Computed values

Rb₄SeTe (No. 166), -3.6% biaxial strain in the (11-20) plane / DFT-PBEsol / volume 44.1 Å³ per atom
AuSbO₄ (No. 15) / PBEsol+D3(BJ) (remark: doubtful) / hole mass (harmonic mean over directions) 4.133 m_e
AgGe₂P₃ (No. 8) / DFT-r2SCAN / lattice constant a 6.825 Å / lattice constant b 11.61 Å / lattice constant c 3.823 Å / density 4.582 g/cm³ / mean distance to the nearest neighbour 2.335 Å / mean distance from Ag to its 4 nearest neighbours 2.465 Å
HfY₂C₃ (No. 139) / HISS / computed band gap 0.00 eV
Zn₂Cd₃Te₅ (No. 160), +1.5% uniaxial strain along [11-20] / DFT-HSE06 / lowest optical phonon at the zone centre (negative if imaginary) 23.61 cm⁻¹
RbClF (I4/mmm) / EV93 / mean electron mass 2.18 electron masses
Mg₃SSe₂ (No. 71), at 2.5 GPa / DFT-r2SCAN / lattice constant a 3.756 Å / lattice constant b 5.321 Å / lattice constant c 11.28 Å / density 3.872 g/cm³ / mean distance to the nearest neighbour 2.627 Å / shortest distance from S to its first shell of neighbours 2.591 Å
orthorhombic cesium lead tribromide / PET-OMat-S (machine-learned potential) (remark: without LO-TO splitting) / top optical phonon 139 cm⁻¹
chalcopyrite copper gallium ditelluride, -0.75% uniaxial strain along [001] / DFT-HSE06 / lowest optical phonon at the zone centre (negative if imaginary) 57.27 cm⁻¹
SrPbSe2 (P4/mmm) / LAK / volume 31.5 Å³ per atom
KNaTa2O6 (Fm-3m), -1.5% biaxial strain in the (001) plane / DFT-HSE06 / computed smallest direct gap 3.657 eV / energy relative to the unstrained cell 10.28 meV/atom / mean in-plane stress, positive in tension -8.762 GPa
InAl3P4 (Pmm2), on the lattice of InAl3As4 / DFT-HSE06 / computed smallest direct gap 2.334 eV
Al₆Zr₂Y (No. 191) / MACE-MPA-0 (machine-learned potential) / energy of formation -0.45 eV per atom
SnAu₂Mg (No. 123) / rev-vdW-DF2 (remark: doubtful: it includes the strain energy of another functional's geometry) / energy of formation -0.23 eV per atom
IrPS (No. 198) / DFT-r2SCAN / density 9.315 g/cm³ / mean distance to the nearest neighbour 2.232 Å / lattice constant a 5.667 Å / mean distance from the P site to its 4 nearest neighbours 2.302 Å [measured: IrPS (pyrite type): density = 9.4 g/cm³ (298 K, X-ray density)]
InSc₂Al (No. 47), on the lattice of MgSc2In / DFT-r2SCAN / density of states within about 0.2 eV of the Fermi level 0.816 states/eV per atom / mean Fermi velocity 2.946 10⁵ m/s / Drude plasma energy (mean over directions) 3.588 eV / resistivity times mean free path, ρλ (mean over directions) 16.62 10⁻¹⁶ Ω m²